Calculated properties

Zr4Mo4SiGe3 (Pm) by DFT-HSE06 (remark: doubtful: it includes the strain energy of another functional's geometry) -> energy of mixing from ZrMoSi and ZrMoGe in the Pnma structure -0.669 meV/atom
Zr2Mo2SiGe (P2_1/m) by DFT-HSE06 (remark: doubtful: it includes the strain energy of another functional's geometry) -> energy of mixing from ZrMoSi and ZrMoGe in the Pnma structure -0.689 meV/atom